DFT results

Task: estimate the HISS result for a V_O–H complex near the interface of Al2O3 with As-terminated In0.5Ga0.5As(001) (2.8 Å from the upper As-terminated (001) face of In0.5Ga0.5As, interface 1, into amorphous Al2O3) (remark: one site in one model; one charge is only metastable; the glass itself may hold the carrier; includes a wider rearrangement of the stack; the same calculation in HSE06 missed its lab check).
Answer: defect transition level (+1/-1) above E_V of In0.5Ga0.5As 0.89 eV